* hexagonal indium telluride (InTe) in P-6m2, ultrathin sheet, 2-layer stack: r2SCAN+D3(BJ) average nearest-neighbor distance ⟨dNN⟩ 2.815 Å, z_max − z_min of the atomic positions 14.49 Å, average interlayer distance d 8.946 Å
* Ga3Al2As4Sb in R3m, (11-20) surface, 4.1 Å film: DFT (PBEsol) average nearest-neighbor distance ⟨dNN⟩ 2.425 Å, film thickness (nucleus to nucleus) 3.052 Å, shortest interatomic distance 2.397 Å
* monoclinic In3TeSeS in Cm, ultrathin sheet, 1 layer thick: PBE+D3(BJ) average nearest-neighbor distance ⟨dNN⟩ 2.643 Å, z_max − z_min of the atomic positions 5.894 Å, a 4.084 Å, unit cell dimension b 21.05 Å
* TaAl in P-6m2, (11-20) surface, 4.4 Å film: DFT (PBE) average nearest-neighbor distance ⟨dNN⟩ 2.726 Å, film thickness (nucleus to nucleus) 2.858 Å, shortest interatomic distance 2.566 Å
* hexagonal titanium molybdenum nitride (TiMoN2) in P-6m2, (11-20) surface, d_slab = 8.6 Å: DFT (PBE) average nearest-neighbor distance ⟨dNN⟩ 2.077 Å, film thickness (nucleus to nucleus) 7.090 Å, shortest interatomic distance 1.979 Å
* NbAs in I41md, (110) surface, 8.5 Å film: DFT (PBEsol) average nearest-neighbor distance ⟨dNN⟩ 2.555 Å, film thickness (nucleus to nucleus) 7.564 Å, shortest interatomic distance 2.468 Å
* hexagonal intermetallic CrNi3(11-20) in P-6m2, d_slab = 7.4 Å: DFT (PBEsol) (remark: doubtful) average nearest-neighbor distance ⟨dNN⟩ 2.380 Å, film thickness (nucleus to nucleus) 6.308 Å, shortest interatomic distance 2.341 Å
* orthorhombic intermetallic RuNi3(1 0 0) in Pmmn, d_slab = 8.2 Å: DFT (PBEsol) average nearest-neighbor distance ⟨dNN⟩ 2.458 Å, film thickness (nucleus to nucleus) 6.099 Å, shortest interatomic distance 2.436 Å
* rhombohedral cesium chromium sulfide (CsCrS2) in R-3m, (11-20) surface, d_slab = 7.3 Å: r2SCAN meta-GGA average nearest-neighbor distance ⟨dNN⟩ 2.612 Å, film thickness (nucleus to nucleus) 7.038 Å, shortest interatomic distance 2.275 Å
* monoclinic intermetallic BaSrMg2(0 1 0) in Cm, d_slab = 8.1 Å: DFT (PBE) average nearest-neighbor distance ⟨dNN⟩ 3.291 Å, film thickness (nucleus to nucleus) 6.301 Å, shortest interatomic distance 2.919 Å
* tetragonal AgGaS2(1 1 0), d_slab = 4.1 Å: DFT (PBE) average nearest-neighbor distance ⟨dNN⟩ 2.302 Å, film thickness (nucleus to nucleus) 3.144 Å, shortest interatomic distance 2.248 Å
* monoclinic magnesium cadmium mercury telluride (Mg2CdHgTe4) in Cm, (0 1 0) surface, d_slab = 7.0 Å: DFT (PBE) average nearest-neighbor distance ⟨dNN⟩ 2.789 Å, film thickness (nucleus to nucleus) 5.121 Å, shortest interatomic distance 2.749 Å
* orthorhombic intermetallic MoPt2(0 0 1) in Immm, d_slab = 4.2 Å: DFT (PBE) average nearest-neighbor distance ⟨dNN⟩ 2.773 Å, film thickness (nucleus to nucleus) 2.770 Å, shortest interatomic distance 2.770 Å
* orthorhombic SbVSe4(1 1 0) in Imma, d_slab = 7.7 Å: DFT (PBEsol) average nearest-neighbor distance ⟨dNN⟩ 2.437 Å, film thickness (nucleus to nucleus) 5.515 Å, shortest interatomic distance 2.334 Å
* rhombohedral Pb2SeTe(11-20) in R-3m, d_slab = 6.8 Å: DFT (PBE) average nearest-neighbor distance ⟨dNN⟩ 3.072 Å, film thickness (nucleus to nucleus) 4.624 Å, shortest interatomic distance 3.011 Å
* ilmenite-type MgSnO3(0001) in R-3, d_slab = 18.8 Å: DFT (PBEsol) average nearest-neighbor distance ⟨dNN⟩ 2.019 Å, film thickness (nucleus to nucleus) 16.98 Å, shortest interatomic distance 1.900 Å